diamond cubic Si [Fd-3m], As–N complex (As_Si–N_i), charge +1, spin 1/2, about C1 symmetry, nucleus: Si with 1 N at 1.74 Å and 3 Si at 2.29 to 2.63 Å, with the most spin
functional: r²SCAN on HSE06 geometries
remark: this charge is never the stable one
N↑ − N↓ in the atom's Voronoi cell: 0.410 electrons

3C-SiC [F-43m], interstitial C, 3C polytype, charge +1, spin 1/2, about D2 symmetry, nucleus: Si with 4 C at 1.87 to 1.89 Å, 7.35 Å from the atom with the most spin, mean of 4 alike
functional: PBEsol on HSE06 geometries
N↑ − N↓ in the atom's Voronoi cell: 0.003 electrons